Calculated properties

At the r²SCAN+rVV10 level, Os (0001)/LaRh2 (111) shows a work of separation of 3.39 J/m², a shortest distance across of 2.67 Å and a contact potential of 2.45 eV.
At the r²SCAN+rVV10 level, bilayer SiP2S6 (remark: this method failed a lab check: work of separation) shows a work of separation of 0.266 J/m².
According to r²SCAN+rVV10, Ba3As2O8 (0001)/hexagonal MoS2 (0001) has a work of separation of 0.34 J/m², a shortest distance across of 3.47 Å and an interface dipole of -0.42 eV.
According to r²SCAN+rVV10, Tc (0001)/AgScO2 (01-12) (remark: this method failed a lab check: work of separation) has a work of separation of 1.77 J/m².
At the r²SCAN+rVV10 level, rhombohedral LaAlO3 (11-20)/Gd2Sn2O7 (110) shows a work of separation of 1.06 J/m², a shortest distance across of 1.92 Å and an interface dipole of 1.55 eV.
According to r²SCAN+rVV10, I-42d CdSnP2(110) on I-42d MgGeAs2(110) has a work of separation of 1.66 J/m², a shortest distance across of 2.33 Å and an interface dipole of 0.18 eV.
At the r²SCAN+rVV10 level, P-3m1 Ni2In3(10-10) on P63/mmc NbSe2(0001) shows a work of separation of 1.17 J/m², a shortest distance across of 2.36 Å and a contact potential of -1.48 eV.
According to r²SCAN+rVV10, HfSe3 (001)/PbSe (110) has a work of separation of 0.31 J/m², a shortest distance across of 3.52 Å and an interface dipole of -0.03 eV.
According to r²SCAN+rVV10, LaFeO3 (100)/CdTe (110) has a work of separation of 0.66 J/m², a shortest distance across of 2.21 Å and an interface dipole of -0.51 eV.
According to r²SCAN+rVV10, AlAs (110)/InGaAs2 (112) [zincblende (110)] has a work of separation of 1.71 J/m², a shortest distance across of 2.45 Å and an interface dipole of 0.04 eV.
At the r²SCAN+rVV10 level, W (110) in contact with antifluorite-structured Li2O (111) (remark: this method failed a lab check: a work of adhesion's change between two substrates) shows a work of separation of 0.64 J/m², a work of adhesion (at most twice the metal's surface energy) of 0.64 J/m² and a contact angle of 147 degrees.
At the r²SCAN+rVV10 level, PtSi (011)/Ti3Al (10-10) shows a work of separation of 3.53 J/m², a shortest distance across of 2.36 Å and a contact potential of 1.48 eV.
According to r²SCAN+rVV10, Fm-3m ScS(100) on I-4 ZnIn2Se4(100) (remark: this method failed a lab check: work of separation) has a work of separation of 0.70 J/m².
According to r²SCAN+rVV10, CuGaO2 (01-12)/PbSe (100) has a work of separation of 0.70 J/m², a shortest distance across of 2.69 Å and an interface dipole of 0.57 eV.
According to r²SCAN+rVV10, P63/mmc Zr(0001) on I41/a SrWO4(101) (remark: this method failed a lab check: work of separation) has a work of separation of 1.31 J/m².
According to r²SCAN+rVV10, P4/mbm Nb3Si2(100) on Pnnm NiSb2(010) has a work of separation of 2.45 J/m², a shortest distance across of 2.58 Å and a contact potential of -1.28 eV.
According to r²SCAN+rVV10, I-42d ZnGeAs2(110) on P-4m2 AlInP2(100) [zincblende (110)] has a work of separation of 1.89 J/m², a shortest distance across of 2.33 Å and an interface dipole of 0.02 eV.
According to r²SCAN+rVV10, Cu2ZnGeSe4 (001)/AlInP2 (001) [zincblende (100)] has a work of separation of 1.55 J/m², a shortest distance across of 2.24 Å and an interface dipole of -0.37 eV.
At the r²SCAN+rVV10 level, Pd5B2 (100)/TiAl3 (112) shows a work of separation of 3.75 J/m², a shortest distance across of 2.38 Å and a contact potential of 0.23 eV.
At the r²SCAN+rVV10 level, Ti2AlN (10-10)/TiTc (110) shows a work of separation of 2.85 J/m², a shortest distance across of 2.28 Å and a contact potential of -0.60 eV.
At the r²SCAN+rVV10 level, Nb (100)/monoclinic HfZrO4 (001) [ferroelectric hafnia (100)] (remark: this method failed a lab check: work of separation) shows a work of separation of 2.41 J/m².
According to r²SCAN+rVV10, Fddd TiSi2(010) on R-3 ZnGeO3(0001) (remark: this method failed a lab check: work of separation) has a work of separation of 1.19 J/m².
At the r²SCAN+rVV10 level, R-3m RbHoS2(10-14) on C2/c Ta2O5(100) shows a work of separation of 0.69 J/m², a shortest distance across of 2.35 Å and an interface dipole of -1.01 eV.
According to r²SCAN+rVV10, Pm-3n Mo3Si(100) on Pm-3m VTc(100) has a work of separation of 4.82 J/m², a shortest distance across of 2.36 Å and a contact potential of 0.04 eV.